{"formula": "monoclinic MgS3Zn2", "sg": "Cc", "xc": "DFT-LDA", "total energy with respect to the Imm2-ordered phase [meV atom⁻¹]": -0.411}
{"formula": "monoclinic AlAs3In2", "sg": "Cm", "case": "Cm order", "xc": "DFT (PBE)", "total energy with respect to the Imm2-ordered phase [meV atom⁻¹]": 7.328}
{"formula": "orthorhombic AlGa2In2P5", "sg": "F222", "xc": "MS2", "remark": "doubtful: it includes the strain energy of another functional's geometry", "total energy with respect to the Imm2-ordered phase [meV atom⁻¹]": -2.583}
{"formula": "monoclinic As2Ga3P", "sg": "Cc", "xc": "MACE-MPA-0 (machine-learned potential)", "total energy with respect to the Imm2-ordered phase [meV atom⁻¹]": -0.667}
{"formula": "orthorhombic Al2GaO6Sc", "sg": "Pmma", "case": "Pmma order with 67% unlike pairs", "xc": "DFT (PBEsol)", "total energy with respect to the Imm2-ordered phase [meV atom⁻¹]": 12.27}